First-principles data

According to rev-vdW-DF2, NH₂ adsorbed on Ru(0001) with a precoverage of 2.0 CH₂CHCHCH₂ nm⁻² (simulation cell of 1.02 nm² in the surface plane) has a total net Bader charge summed over the adsorbate atoms of -0.37 e, a ΔΦ (after minus before adsorption) of -0.23 eV and a harmonic ν_max of the adsorbate of 3400 cm^-1.
At the DD-PBE0 level, N_O in amorphous In-Ga oxide (In:Ga = 1:5) (at an O site with original Ga–O bond lengths of 1.87, 1.91 and 1.92 Å, EF at the CBM, referenced to ½N₂ and ½O₂) (remark: a learned potential made the glass; not checked against measurements, and a related check on crystals missed; one site in one model) shows a defect formation energy E^f[X^q] for q = +1 of 5.62 eV and a defect formation energy E^f[X^q] for q = -1 of 3.15 eV.
At the r²SCAN-D4/SMD//B3LYP-D4 with no outer waters and a literature proton hydration energy level, the conversion of aqueous [Pb(H₂O)₆]²⁺ to [Pb(OH)(H₂O)₄]⁺ and H⁺ accompanied by loss of one H₂O (remark: the same calculation in ωB97M-V/SMD missed its lab check; the method's mean absolute error on like measurements is 4.0 log units) shows an acidity constant pK_a at 25 °C of 6.4.
At the PBEsol on HSE06 geometries level, a substitutional iridium impurity at the silicon site (IrSi) in α-quartz SiO₂ (P3₂21) (charge 0, spin 3/2, about C1 symmetry, nucleus: O with 2 Si at 1.60 to 1.61 Å, 4.1 Å from the atom with the most spin) shows an isotropic ¹⁷O HFCC of -1.09 MHz, a ¹⁷O dipolar hyperfine coupling T (A∥ = a_iso + 2T) of -0.96 MHz, a nuclear quadrupole coupling constant of ¹⁷O of -4.93 MHz and a net unpaired spin inside the atomic Voronoi polyhedron of 0.017 electrons.
According to HSE06, CaPtIn (Pnma) (r2SCAN-optimized geometry with lattice parameters b < a < c) has an areal ballistic conductance for transport normal to the (111) plane of 0.513 ×10¹⁵ S/m².
According to scalar-relativistic r²SCAN, an isolated pair of neutral S and La atoms (lowest electronic state found) has a splitting between the two lowest-energy electron configurations found (R = 2.2 Å) of 0.58 eV.
At the r²SCAN+rVV10 level, an isolated HfO₂(111) slab of 5 cation planes built from the cubic P4̄3m phase (each surface carrying 4 added H₂O per 44 Å²) (remark: not checked against measurements) shows an energy of the parent bulk crystal relative to the bulk monoclinic (P21/c) phase of 152.1 meV per cation.
At the r²SCAN+rVV10 level, a full inhibitor layer of thiophene (bound by thiophene → C4H3S* + ½ H2) on Cu (111), bare (1.48 nm² supercell, coverage of 4.7 molecules/nm²) (remark: the full layer is unfavourable at 200 °C and 100 Pa) shows a mean surface-adsorbate C-Cu bond length of 2.07 Å, a mean surface-adsorbate S-Cu bond length of 2.66 Å, an average Bader partial charge of the largest surface-bound fragment of a molecule of -0.44 e and a shift in the slab cell's dipole moment on inhibitor coverage, relative to the uninhibited surface (positive end towards vacuum counted as positive) of 1.42 e Å.
According to r²SCAN on r²SCAN+rVV10 geometries, a free-standing (001) slab of polar orthorhombic (Pca21) HfO₂ with 6 cation layers (polar axis ∥ c, 1×2 cell (52 Å²), per cell: 2 OH⁻ added on the (+) face, as many H⁺ on the (−) face, 2 mid-film Hf replaced by Sc, 1 O vacancy) (remark: not checked against measurements) has a solution energy (taking up bixbyite Sc2O3 and giving off monoclinic HfO2) of 0.036 eV per Sc.
According to r²SCAN-D4//ωB97X-D3(BJ), the EI fragmentation pathway MnI + e⁻ → Mn⁺ + I + 2e⁻ (gas phase) (remark: not checked against measurements; includes a large, rough spin-orbit shift) has a minimum energy thermochemically required for the reaction at 0 K of 9.77 eV.
According to transition-state theory on r²SCAN+rVV10, the reaction Al-O + H2O → Al-OH + H-O of one molecule with one Al-O bond in Al₃O₃N in non-crystalline form (for one typical Al–O bond of length 1.72 Å, Al bound to 3 O and 1 N, departing O bound to 3 Al, Al–O–Al angles of 109° and 144° to this bond) (remark: not checked against measurements; a learned potential made the glass; other bonds change too; includes the molecule's move from another atom, where it may react more easily; rough, as the saddle's unstable mode wasn't resolved; the attacked bond doesn't fully break; no tunnelling or back reaction) has a decadic logarithm of the kinetic prefactor in s⁻¹ with the zero-point vibrational term at 25 °C of 14.0, a decadic logarithm of the kinetic prefactor in s⁻¹ with the zero-point vibrational term at 400 °C of 13.6 and a decadic logarithm of the kinetic prefactor in s⁻¹ with the zero-point vibrational term at 900 °C of 13.5.
At the rev-vdW-DF2 level, atomic H adsorbed on Si-terminated tetragonal MoSi2(112) precovered with 7.3 Si per nm² (1.24 nm² cell) (remark: the surface itself rearranges; the layer rearranges into a lower form than its reference; the search may have missed a lower arrangement of the layer) shows a total net Bader charge summed over the adsorbate atoms of -0.63 e, a ΔΦ (after minus before adsorption) of -0.07 eV and a harmonic ν_max of the adsorbate of 2028 cm^-1.
At the PBEsol on r²SCAN geometries level, antimony interstitial in hydrogenated silicon nitride glass (SiN:H), 20 at.% hydrogen (mean of per-cell minimum-energy sites) (remark: not checked against measurements; the glass is a bond-switching model; the guest binds to a flaw of the glass in some cells) shows a charge-state transition level (+2/+3) referenced to the VBM of 0.45 eV, a charge-state transition level (+1/+2) referenced to the VBM of 0.46 eV, a charge-state transition level (0/+1) referenced to the VBM of 1.52 eV and a charge-state transition level (−1/0) referenced to the VBM of 1.63 eV.
According to r2SCAN, the Σ29 (520)[001] symmetric tilt grain boundary in diamond-cubic Ge (remark: not checked against measurements; may depend on the cell's size) has a work of separation W_sep to relaxed, clean crystal surfaces of 1.93 J/m2.
According to r2SCAN, an In atom (bonded to 5 O and 1 H; to 6 O without the defect; 2.28 Å from the defect) at an O vacancy holding one H (charge +1; as H on metal; the missing O was bonded to 1 In, 2 Ga and 1 Zn; nearest metals Ga at 1.8 Å, Zn at 2.1 Å, In at 2.3 Å, Ga at 2.3 Å and Ga at 3.4 Å) in amorphous InGaZnO4 (remark: such values missed their lab check, which had only other elements; a learned potential made the glass; the sign means little, as η is near 1) has a ¹¹⁵In C_Q of 250 MHz and an electric field gradient asymmetry parameter of 0.94.
According to r2SCAN, In on Li's site in ferroelectric LiNbO3 (R3c) has a Bader charge of the In atom in charge state +2 of 2.00 e.
According to r2SCAN, the Σ11(332)[11̄0] symmetric tilt GB in fcc Al has a distance from the centre of the largest interstitial void to the nearest atomic nucleus of 2.29 Å.
According to rev-vdW-DF2, the Si-terminated C49-TiSi₂(021) slab (cell edges a < c < b) with adsorbed SiH₃Br (remark: this method missed its lab check; some starts fell apart, so it may be short-lived) has an adsorbate binding energy (negative = attractive) of -0.34 eV and a formation energy taking SiH₄(g), HBr(g) and H₂(g) as reference states of -1.08 eV.
At the r²SCAN-D4//ωB97X-D3(BJ) level, the dipolar dissociation (DD) channel e⁻ + RhClBr₂ → Cl⁻ + [RhBr₂]⁺ + e⁻ (gas phase) (remark: not checked against measurements; a ground state's spin is unsure) shows a minimum energy thermochemically required for the reaction at 0 K of 8.21 eV.
At the r2SCAN level, Ge on Si's site next to interstitial Si in diamond cubic Si (Fd-3m) (charge +2, C2v symmetry) shows a ⟨d(Si–Si)⟩ over 4 Si neighbors of the defect Si (64-site cell, single k-point) of 2.457 Å and a net spin magnetic moment of 0 μB.
According to detailed balance with unit sticking on rev-vdW-DF2, cyclo[CH2CH2CH2CHCH] adsorbed on Si-terminated PtSi(011) (axes b < a < c) (remark: this method missed its lab check on binding energies) has a log10 k_des (s⁻¹) at 200 °C of -0.7, a log10 k_des (s⁻¹) at 300 °C of 2.6 and a log10 k_des (s⁻¹) at 400 °C of 4.9.
According to r2SCAN, interstitial hydrogen in amorphous indium gallium zinc oxide (In:Ga:Zn = 1:3:2) (model 7 (168 atoms/cell)) (remark: a learned potential made the glass; not checked against measurements; the RPA puts such levels lower in energy) has an energy below the CB edge at which the formation energies of the most stable +1 site and the most stable -1 site cross (hydride only for charge -1) of -0.64 eV and a +1/-1 transition level depth below the conduction band edge, from the global-minimum site of each charge state of -0.41 eV.
According to PBEsol on HSE06 geometries, the vacancy–carbon complex (VN–CN) in wurtzite AlN (P6₃mc) (charge -1, spin 1/2, about Cs symmetry, nucleus: Al with 3 N at 1.89 to 1.91 Å, 3.07 Å from the atom with the most spin) has an aluminum-27 nuclear quadrupole coupling eQV_zz/h of 5.70 MHz and a net unpaired spin inside the atomic Voronoi polyhedron of 0.152 electrons.
At the LDA on r²SCAN+rVV10 geometries level, an m-Hf₀.₅Zr₀.₅O₂ (011) slab in vacuum (P21/c, 8 cation layers) (38 Å² in-plane cell with alternate Hf and Zr layers, 1 O removed and 1 NH substituted at each of the two surfaces) (remark: not checked against measurements; sensitive to the arrangement of H) shows a magnitude of the vacuum-level offset between the two faces of 0.04 eV.
According to LC-ωPBE-D3(BJ)/SMD//B3LYP-D4 with no outer waters, the aqueous complexation reaction [MoF₂(H₂O)₄]⁺ + F⁻ = [MoF₃(H₂O)₃]⁰ + H₂O (remark: the same calculation in ωB97M-V/SMD missed its lab check; the method's mean absolute error on like measurements is 8.8 log units) has a lg K for complex formation at 25 °C of 14.7.
According to HSE06, Pt on Zr's site in monoclinic ZrO2 (P21/c) has a minimum Pt–O interatomic distance in charge state -2 of 1.97 Å, a Pt off-site displacement, q = -2 of 0.86 Å, a minimum Pt–O interatomic distance in charge state -4 of 1.92 Å and a Pt off-site displacement, q = -4 of 1.43 Å.
According to B2GP-PLYP-D3(BJ)//ωB97X-D3(BJ), the gas-phase dissociative electron attachment e⁻ + In(MeCp) → In⁻ + MeCp (remark: not checked against measurements; an atom's spin-orbit lowering may be too small) has a minimum energy thermochemically required for the reaction at 0 K of 3.00 eV.
At the r²SCAN+rVV10//rev-vdW-DF2 level, the H-elimination step cyclo[C(CF₃)CHC(CF₃)OSiHO]* → cyclo[C(CF₃)CHC(CF₃)OSiO]* + H* on an Ir(211) slab (remark: the same calculation in rev-vdW-DF2 missed its lab check; the saddle is mainly another motion than the bond's breaking) shows an activation energy (Ea) relative to the adsorbed reactant state of 0.31 eV.
According to B2GP-PLYP-D3(BJ)//ωB97X-D3(BJ), the MoCl₄(NCO) + Cl⁻ channel of DEA to gaseous MoCl₅(NCO) (remark: not checked against measurements) has a minimum energy thermochemically required for the reaction at 0 K of -1.77 eV.
According to PBEsol, the fcc Al(111) / L12 Al3Sc(111) junction (bottom-up layer order, 4:1 surface-cell ratio, up to 1.2% applied strain, close-packed rows parallel) (remark: the same calculation in r2SCAN missed its lab check; an idealized interface) has a work of adhesion between lower Al and upper Al₃Sc of 2.18 J/m2.
At the harmonic transition-state theory on r²SCAN+rVV10//rev-vdW-DF2 level, the CH₃OH + Cl → CH₃O + HCl reaction with all species adsorbed on Rh(211) (remark: the same calculation in rev-vdW-DF2 missed its lab check on barriers; freeing the products takes more than this barrier; only an estimate, as no saddle converged; the slab's lower magnetic state isn't used; a reactant or product has no intact minimum) shows a log10 of the site-normalized forward rate constant in s⁻¹ at unit coverages, 200 °C of -0.4, a log10 of the site-normalized forward rate constant in s⁻¹ at unit coverages, 300 °C of 2.0 and a log10 of the site-normalized forward rate constant in s⁻¹ at unit coverages, 400 °C of 3.7.
According to rev-vdW-DF2, C₂H₂ on Si/Ti-terminated Ti₅Si₃(0001) (remark: this method missed its lab check on binding energies; the program warned about an electronic state) has a harmonic Gibbs free energy of adsorption at 10 Pa and 200 °C of -3.11 eV, a harmonic Gibbs free energy of adsorption at 10 Pa and 300 °C of -2.85 eV and a harmonic Gibbs free energy of adsorption at 10 Pa and 400 °C of -2.59 eV.